DFT results

## (1 1 1) Cu3Au-type MnNi₃ surface, 6.2 Å film
PBE results
DOS within ~0.2 eV of EF: 1.165 states/eV per atom
spin polarisation of the electronic states near the Fermi level: -46.32 %
highest spin magnetic moment among all atomic sites: 3.647 Bohr magnetons

## (11-20) ZrMoN₂ surface in P-6m2, #187, 6.0 Å film
LDA results
DOS within ~0.2 eV of EF: 0.918 states/eV per atom

## FeB-type YPt in Pnma, (010) surface, 4.5 Å film
PBE results
DOS within ~0.2 eV of EF: 0.589 states/eV per atom

## (1 1 1) K2PtCl6-type Rb₂WCl₆ surface, 11.4 Å film
r2SCAN+rVV10 results
DOS within ~0.2 eV of EF: 1.266 states/eV per atom